DFT results

- adsorbed CHOH on the rhodium (111) surface already bearing 1.9 methylcyclopentadienyl groups per square nanometer, 1.57 nm² cell: rev-vdW-DF2 net charge of the adsorbed species by Bader analysis -0.17 e, Δφ on adsorption 0.15 eV, ω_max of the adsorbate (harmonic) 3239 cm^-1
- F solute at the (11-24)[1-100] STGB in hcp Ru, substituting for Ru, 1.55 solute atoms per nm²: LAK + Landauer transport (remark: the same calculation in r2SCAN missed its lab check on pure metals' clean boundaries; may not be converged) Δγ_GB (specific resistance change from the clean GB) 0.037 fΩ m², RA 0.786 fΩ m², R̄ 58.2 %, Landauer conductance per unit cross-sectional area 0.7403 ×10¹⁵ S/m²
- oxygen interstitial close to the amorphous Al₂O₃/amorphous SiO₂ interface, 3.4 Å into the amorphous Al2O3 from interface 1, bonded to 1 O + 1 Si at charge +1, bonded to 2 Si at charge -2: DFT (r2SCAN) (remark: one site in one model; includes a wider rearrangement of the stack; the defect moves or rebonds away from this site; not converged with the cell's size; an unsure charge correction; the same calculation in HSE06 missed its lab check) trap energy E_T − E_V for the 0/-2 transition, with respect to the a-Al₂O₃ valence band 0.57 eV
- α-cristobalite SiO2(101) with 4.9 single silanols per nm², reaction O-H* + SiH3(NsBu2) → O-SiH2(NsBu2)* + H2 (first ligand exchange; NsBu2 = di-sec-butylamido), 1.63 nm² cell: r2SCAN+rVV10 newly formed Si–O bond distance in the final state 1.65 Å